{"compound": "diamond cubic Si", "space_group": "Fd-3m", "system": "Ge on Si's site next to interstitial Cr, charge +1, spin 5/2, about C2v symmetry, nucleus: Si with 4 Si at 2.33 to 2.35 Å, 4.82 Å from the atom with the most spin, mean of 2 alike", "method": "DD-PBE0 on HSE06 geometries", "remark": "the isotropic part lacks core polarization", "A_iso(²⁹Si) [MHz]": -3.90, "axial component b of the ²⁹Si hyperfine tensor (A∥ = a + 2b) [MHz]": -0.37}